DFT results

Fe4Zn3 (space group I4/mmm); DFT-r2SCAN; maximum spin moment within an atomic sphere 2.77 μ_B
Sr2Cr2O7 (space group C2/m); r2SCAN+U; maximum spin moment within an atomic sphere 0.79 μ_B
LaCo3Cr4O12 (space group Im-3); r2SCAN+U; maximum spin moment within an atomic sphere 2.32 μ_B
ZrTaFe2 (space group P4/mmm); DFT-r2SCAN; maximum spin moment within an atomic sphere 1.52 μ_B
K2VAs2 (space group Ibam); r2SCAN+rVV10; maximum spin moment within an atomic sphere 1.34 μ_B
Rb3NaRu2O8 (space group P-3m1); DFT-r2SCAN; maximum spin moment within an atomic sphere 0.78 μ_B
Ti3MnRu4 (space group P4/mmm); DFT-r2SCAN; maximum spin moment within an atomic sphere 3.77 μ_B
Cs2MoI2Cl4 (space group I4/mmm); r2SCAN+U+rVV10; maximum spin moment within an atomic sphere 1.44 μ_B